1. Ga6N3P2As (Pm), neutral Li interstitial, 24-atom cell: N12 DOS near EF (about ±0.4 eV) 0.124 states/eV per atom